First-principles data

Compound & Case & Theory & Remark & Quadrupole coupling C_Q of ¹⁷O [MHz] \\
\hline
low-density a-InGaZnO$_{4}$ (ρ = 4.75 g/cm³) & O atom (bonded to 3 In and 1 Zn at 1.95 to 2.25 Å), quenched, defect-free, sample ID 3 & r²SCAN with semicore states & such values missed their lab check; a learned potential made the glass & 2.72 \\